Task: estimate the r2SCAN+U result for the (51-1) monoclinic magnesium iron oxide Mg3FeO4 surface (C2/m, No. 12).
Answer: ΔE_ads(H2O) at a metal/metalloid cation site -0.64 eV, ΔE_ads(NH3) at a metal/metalloid cation site -0.63 eV and E_ads(H2O) − E_ads(NH3) on a metal or metalloid ion -0.01 eV

Task: estimate the DD-RSH-CAM with spin-orbit coupling result for SrIn2O4 (Pnma).
Answer: calculated Eg^dir − Eg (DD-RSH-CAM) 0.07 eV

Q: What does r2SCAN+rVV10 give for the (230) orthorhombic ordered Hg0.25Cd0.75Se surface (Pmn21, No. 31)?
A: The γ_surf is 0.38 J m-2.

Task: estimate the RPBE result for the (211) facet of orthorhombic LuMnRu intermetallic (Imma, No. 74) (slab: large).
Answer: RPBE Ead(CO) -2.197 eV

Q: What does r2SCAN+rVV10 give for tetragonal hafnium nitride Hf4N5 (I4/m, No. 87)?
A: The magnetization M is 0.00 μB/atom.

Q: What does DFT-r2SCAN give for tetragonal Rh18Zn10SiB8 (P4/mbm, No. 127)?
A: The magnetization M is 0.00 μB/atom.

Q: What does DFT-r2SCAN give for orthorhombic strontium gadolinium beryllium oxide SrGd2BeO5 (Pna21, No. 33)?
A: The calculated electronic band gap is 3.86 eV.

Task: estimate the DFT-r2SCAN result for the (11-21) facet of hexagonal Y3Rh2In3 intermetallic (P-62m, No. 189).
Answer: γ_surf 1.08 J m-2